{"compound": "monoclinic Cu2ZnSiS2Se2", "space_group": "C2, No. 5", "method": "PBEsol", "remark": "without LO-TO splitting", "highest optical phonon frequency at Γ [cm^-1]": 473}
{"compound": "rhombohedral Sn8SSe3Te4", "space_group": "R-3m, No. 166", "method": "PBEsol", "remark": "without LO-TO splitting", "highest optical phonon frequency at Γ [cm^-1]": 150}